Simulation summary

Q: What does HSE06 on r2SCAN geometries give for an In atom (bonded to 5 O; to 6 O without the defect; 2.28 Å from the defect) at an O vacancy (charge 0; the missing O was bonded to 4 In; nearest metals In at 1.9 Å, In at 1.9 Å, In at 2.3 Å, In at 2.4 Å and In at 3.8 Å) in amorphous In-Zn oxide (In:Zn = 5:1) (remark: such values missed their lab check, which had only other elements; a learned potential made the glass; it may ionize in a larger cell)?
A: The ¹¹⁵In quadrupolar coupling constant C_Q is 285 MHz.